Simulation summary

compound & space group & method & nearest-neighbour bond length d(Hf–N) [angstrom] \\
\hline
Hf$_{4}$N$_{3}$ & I4/mmm, No. 139 & DFT-r2SCAN & 2.18 \\